Within r2SCAN meta-GGA, NbIr₃ (P6₃/mmc) is found to have a density of 18.75 g/cc, an avg. NN distance rNN of 2.735 angstrom, an a-axis lattice constant of 5.544 angstrom, a cell length c of 4.454 angstrom and a mean Ir–neighbor distance (12 nearest neighbors) of 2.755 angstrom. In experiments on NbIr3 (L12, Pm-3m), the density is 18.8 g/cm³.

Within MACE-MPA-0 (machine-learned potential), BaSe₂Te (P4̄2₁m) is found to have an atomic volume of 31.6 Å³ per atom.